{"formula": "SiSn", "sg": "Cm", "case": "-0.75% uniaxial strain along [010]", "xc": "DFT-LDA", "density of electronic states g(E) within roughly 0.2 eV on either side of the Fermi level [states/eV per atom]": 0.066, "energy difference ΔE with respect to the unstrained lattice [meV per atom]": 0.476, "axial stress under uniaxial loading (tensile positive) [GPa]": -0.744}
{"formula": "Si7Ge", "sg": "P-43m", "xc": "DFT-LDA", "volume per atom [Å^3/atom]": 20.0}
{"formula": "ordered Al₀.₇₅Ga₀.₂₅P", "sg": "Cm", "case": "ε_[010] = +2.4%, uniaxial", "xc": "HSE06@PBE", "calculated electronic band gap [eV]": 2.14}
{"formula": "ordered CdTe₀.₇₅Se₀.₂₅", "sg": "P-43m", "case": "ε_biax = -1% in the (111) plane", "xc": "GGA-PBE", "energy difference ΔE with respect to the unstrained lattice [meV per atom]": 1.753, "direction-averaged in-plane stress σ_ip (positive for tension) [GPa]": -0.695}
{"formula": "HfTa₂C₃", "sg": "P-3m1", "xc": "GGA-PBEsol", "density of electronic states g(E) within roughly 0.4 eV on either side of the Fermi level [states/eV per atom]": 0.280}
{"formula": "CaLa₂CrO₆", "sg": "R-3", "xc": "GGA-PBE", "net magnetic moment μ [Bohr magnetons per atom]": 0.20}
{"formula": "W3MoS2Te6", "sg": "Pm", "case": "-3.6% uniaxial strain along [100]", "xc": "rev-vdW-DF2", "calculated electronic band gap [eV]": 0.00}
{"formula": "BaSnS₃", "sg": "P3m1", "xc": "PW91", "remark": "doubtful", "density of electronic states g(E) within roughly 0.2 eV on either side of the Fermi level [states/eV per atom]": 0.266}